Calculated properties

NiPtO3 (R-3), (11-20) surface, 5.1 Å film by r2SCAN meta-GGA (remark: not the ground state) → surface energy 1.72 J/m²
Pd-Ag compound Pd2Ag7 (P-31m), (0001) surface, t_film = 13.9 Å by HSE06 hybrid DFT (remark: doubtful: it includes the strain energy of another functional's geometry) → surface energy 0.76 J/m²